Calculated properties

Q: What does PBEsol give for Be2Zn2STe3 [P-4m2]?
A: The Debye temperature from elastic constants is 290.4 K.